Computed values

[PBE+D3(BJ)] InS, sheet, two layers, turned 180°, S over S: ionization energy = 6.18 eV